Simulation summary

Compound  Space group  Case  Functional  Remark  Result
monoclinic HfO2  -  Hf-site Au, spin magnetic moments of 1 and 0 μB in charge states -4 and -5, respectively  HSE06  it has rearranged away from the named sites; one charge is never the lowest (negative U); an unsure charge correction; the host also self-traps holes; such values missed their lab check  emission linewidth at 0 K for hole capture by the -5 charge state 0.45 eV
TiN  Fm-3m  step along [011] on the (100) surface, unreconstructed, one layer high, from the vicinal (9 -1 1) surface with terraces 13.4 Å wide, lowest-energy edge termination in PBEsol at midway chemical potentials, whose least coordinated atom is N with 3 neighbours, with 0.5 more N atoms per period than the crystal and its terraces would have  r²SCAN+rVV10 on rescaled PBEsol geometries  this method missed its lab check  ledge energy per edge period with μ at the mean of its pure-element bounds 819 meV; step formation energy β per unit length (chemical potentials halfway between the elemental limits) 273.4 meV/Å; formation energy per step period at the chemical potential of elemental titanium 1841 meV; formation energy per step period at the chemical potential of elemental nitrogen -204 meV
underdense amorphous InGaZnO4 of density 4.75 g/cm³  -  O atom (bonded to 2 In, 1 Ga and 1 Zn; 3.34 Å from the defect) at an O vacancy (charge +2; the missing O was bonded to 1 In and 2 Ga; nearest metals In at 2.5 Å, Ga at 2.6 Å, Ga at 2.8 Å, Zn at 3.3 Å and Zn at 3.3 Å)  r2SCAN  not checked against measurements; a learned potential made the glass; without the cell's charged background, about 0.2 eV higher per unit of positive charge; with the core hole its sign may differ  initial-state O 1s binding energy relative to the average for oxygen in the defect-free film 0.26 eV; change in the atom's initial-state O 1s binding energy on introducing the defect 0.11 eV
the reaction SiF2I2* → SiFI2* + F* on Ni/Si-terminated NiSi(111)  -  -  r²SCAN+rVV10//rev-vdW-DF2  not checked against measurements  ΔE_r (each adsorbed species calculated separately) -1.57 eV
the product complex of the gas-phase protolysis Rh(acac)3 + HI → Rh(acac)2I + Hacac  -  singlet; Hacac: acetylacetone (enol), acac: acetylacetonate  ωB97X-D3(BJ)  -  entropy minus the summed entropies of the isolated reactants, all at 1 bar and 298 K -132.9 J/(mol K); Hirshfeld charge of the first reactant fragment 0.17 e
180° (100) wall between ferroelectric domains of Pca21 orthorhombic ZrO2  -  with the tetragonal pattern reversed and the polar layers in register, strained across the polar axis by -1.5% along a and 0% along b  LDA on r²SCAN+rVV10 geometries  not checked against measurements  domain-wall energy 203.9 mJ/m²; DW motion barrier, whole wall one step, O crossing the cation plane 39.4 mJ/m²
CSi  F-43m  Ge_C at the ISF on the (111) plane, charge state 0  HSE06 on r²SCAN geometries (VASP)  not checked against measurements  segregation energy at the site closest to the fault plane (negative = bound) -0.025 eV
amorphous SiOₓ with x = 1.5 (modelled as Si44O66)  -  reaction Si-O + HF → Si-F + H-O of one molecule with one Si-O bond, at one 1.65 Å bond picked for a low product, with the attacked Si bonded to 2 O and 2 Si, and the leaving O to 2 Si at an angle of 153° to the bond  transition-state theory on r²SCAN+rVV10  not checked against measurements; the glass is a bond-switching model; may be several orders of magnitude too high; no tunnelling or back reaction  log10 of the rate constant in s⁻¹ from the pre-reaction complex at 25 °C -2.1; common logarithm of the rate per bond in s⁻¹ at sorption equilibrium with 1 bar of gas at 25 °C -2.4
the gas-phase dissociation Rh(Me-amd)(cod)⁻ → Rh(cod)⁻ + Me-amd  -  Me-amd: N,N'-dimethylacetamidinato, cod: 1,5-cyclooctadiene  ωB97M-V//ωB97X-D3(BJ)  not checked against measurements; a ground state's spin is unsure; the ion is at best metastable  dissociation energy at 0 K 3.48 eV
clean Si0.75Ge0.25(001)-2×1  -  band of the symmetric Si-H stretch of SiH2 bonded to Si (one mode per cell) at the reacting site after the step Si2H6(g) → Si2H5* + H* (at the two atoms of one dimer (bare Si and bare Si)), 2.4 nm² cell  r²SCAN+rVV10  the product may have lower forms  ω_harm 2186 cm^-1; anharmonic wavenumber estimated from a Morse potential 2103 cm^-1; harmonic freq. (deuterated, H → D) 1565 cm^-1
AlN  -  Al-site Ga, optimal growth conditions for doping, Ga at -0.27 eV and Al at -2.23 eV on a chemical-potential scale where the pure elements are 0  r²SCAN with HSE06 band edges  not checked against measurements  formation energy E_f of the defect with charge 0 for a Fermi level at the top of the valence band 0.04 eV; formation energy E_f of the defect with charge -2 for a Fermi level at the top of the valence band 12.04 eV; defect formation enthalpy with the Fermi energy at midgap 0.04 eV
HfZrO4  Pc  Ta migration by the interstitial mechanism, an ordered alloy, path: the lowest for long-range travel along one line, charge +2  HSE06  not checked against measurements  migration energy 2.78 eV